DFT results

DFT (r2SCAN) run on (010)-oriented Ti2NbSi surface (Cmcm) finished: work function = 3.9 eV
DFT (r2SCAN) run on (301)-oriented Fe4Pt5 surface (I4/mmm) finished: work function = 5.1 eV